Simulation summary

Crystal	Functional	Remark	Si-H bond length in the transition state (breaking bond) [Å]	Transition-state imaginary-mode wavenumber with immobile slab atoms, sign dropped [1/cm]	Bader charge on the adsorbate in the transition state (net) [e]	ZPE correction to E_a,fwd [eV]
SiHF3* dissociation into SiF3* and H* on the Si-terminated C49-TiSi2(021) surface (a < c < b)	rev-vdW-DF2	the saddle is mainly another motion than the bond's breaking	1.51	35	-0.17	-0.02